First-principles data

bare RuAl (110) substrate, surface Al atom (bonded to 6 Ru and 4 Al, and to Cl of the adsorbate; level with the adsorbate-free surface's top heavy atom) beside reacted AlMe2Cl (split into C2H6Al (on Ru) and Cl (on Al and Ru)), coverage 1.00 per nm²
functional: r²SCAN+rVV10
remark: other products may be lower
min. Al-Ru bond distance: 2.53 Å
longest Al-Ru bond distance: 2.68 Å
Al-Al bond length (min): 2.85 Å
longest Al–Al bond length: 3.01 Å
d(Al–Cl_ads): 2.46 Å